With r2SCAN, against HSE06's band edges, we obtain for interstitial N in YBiO3 (R3c) an EC − ED of 2.57 eV, an acceptor ionization energy of 1.81 eV and an energy separation between the deepest defect level and the nearest band edge of 1.84 eV.
With r2SCAN, against HSE06's band edges, we obtain for Ti on P's site in Cu2P7 (C2/m) an EC − ED of 1.27 eV, an acceptor ionization energy of 0.95 eV and an energy separation between the deepest defect level and the nearest band edge of 0.34 eV.
With a hydrogen-like model (on r2SCAN+rVV10's band mass), we obtain for a Zn interstitial (Zn_i) in TeS2 (R-3m, rhombohedral) (remark: a hydrogen-like estimate) an EC − ED of 0.00 eV and an energy separation between the deepest defect level and the nearest band edge of 0.00 eV.
Calculations on a Na interstitial (Na_i) in MgCd3O4 (P-43m, cubic) with a hydrogen-like model (on r2SCAN's band mass) (remark: a hydrogen-like estimate) yield an EC − ED of 0.03 eV and an energy separation between the deepest defect level and the nearest band edge of 0.03 eV.
Calculations on interstitial Mn in WSe2 (P63/mmc) with r2SCAN+rVV10, against HSE06's band edges (remark: relaxed again to a volume 9% larger than its try's) yield an EC − ED of 0.42 eV, an acceptor ionization energy of 1.40 eV and an energy separation between the deepest defect level and the nearest band edge of 0.42 eV.
Calculations on a Mn atom occupying a vanadium lattice site (Mn_V) in V2O5 (Pnma, orthorhombic) with r2SCAN+rVV10, against HSE06's band edges yield an EC − ED of 1.97 eV, an acceptor ionization energy of 2.64 eV and an energy separation between the deepest defect level and the nearest band edge of 1.59 eV.
Calculations on interstitial Lu in Lu3Al5O12 (Ia-3d) with r2SCAN, against HSE06's band edges yield an EC − ED of 0.66 eV, an acceptor ionization energy of 5.98 eV and an energy separation between the deepest defect level and the nearest band edge of 2.23 eV.
Calculations on substitutional Rh (RhGe) in diamond-cubic Ge with r2SCAN, against HSE06's band edges yield an EC − ED of 0.69 eV, an acceptor ionization energy of 0.31 eV and an energy separation between the deepest defect level and the nearest band edge of 0.31 eV.
Calculations on a Na atom occupying a Ba lattice site (NaBa) in BaCa2O3 (P-3m1, trigonal) with r2SCAN, against HSE06's band edges yield an EC − ED of 3.36 eV, an acceptor ionization energy of 0.58 eV and an energy separation between the deepest defect level and the nearest band edge of 0.58 eV.
Calculations on a Ti atom occupying a vanadium lattice site (Ti_V) in LaV3O9 (P21/m, monoclinic) with r2SCAN, against HSE06's band edges yield an EC − ED of 2.90 eV, an acceptor ionization energy of 1.47 eV, an energy separation between the deepest defect level and the nearest band edge of 1.47 eV, a defect-related photoluminescence (PL) peak energy of 1.86 eV and a classical capture barrier of 0.99 eV.
Calculations on a H interstitial (H_i) in Sb2OF8 (C2/c, monoclinic) with r2SCAN+rVV10, against HSE06's band edges yield an EC − ED of 1.13 eV, an acceptor ionization energy of 4.03 eV, an energy separation between the deepest defect level and the nearest band edge of 1.13 eV and a ΔE_form(H_i, q = +1) at the VBM of -3.21 eV.
With r2SCAN, against HSE06's band edges, we obtain for a Ga atom occupying a P lattice site (GaP) in beta-CdP2 an EC − ED of 1.68 eV, an acceptor ionization energy of 1.21 eV and an energy separation between the deepest defect level and the nearest band edge of 0.93 eV.